First-principles data

| formula | system | method | remark | result |
|---|---|---|---|---|
| H-transfer step from adsorbed CHNH2 to the Ru(0001) surface, CHNH2* → CNH2* + H* | - | rev-vdW-DF2 | not checked against measurements | reaction energy (each species adsorbed separately) -0.61 eV |
| amorphous SiO2 of ordinary density, built by bond switching | reaction Si-O + H2O → Si-OH + H-O of one molecule with one Si-O bond, at one 1.63 Å bond picked for a low transition state, with the attacked Si bonded to 4 O, and the leaving O to 2 Si at an angle of 130° to the bond | rev-vdW-DF2 on r2SCAN+rVV10 geometries | the same calculation in r2SCAN+rVV10 missed its lab check on reaction energies; the glass is a bond-switching model | reaction energy (from the free gas and the empty glass, negative if favourable) -0.31 eV |